Computed values

* monoclinic Sn3PtSe8 in P2/m: r²SCAN+D3(BJ) calculated widest DOS gap near the Fermi level E_F 0.584 eV, calculated energy of the lowest unoccupied state relative to the highest occupied state 0.584 eV
* CuCrO2 in C2/m, Mn substituting for Cr, 1 in 8: GGA-PBEsol (remark: doubtful) highest spin moment of any atom 3.556 μ_B
* Cu2Mn2AsSb in P4mm, neutral As-on-Sb antisite, 24-atom cell: GGA-PBEsol average nearest-neighbor outward relaxation at the defect site -0.098 Å, maximum change in position of a host atom 0.144 Å
* (11-20) trigonal K2Sn2AsSb surface in P3m1, t_film = 6.5 Å: GGA-PBE ⟨d_NN⟩ 2.946 Å, film thickness t from the outermost nuclear positions 5.681 Å, minimum nearest-neighbour distance 2.605 Å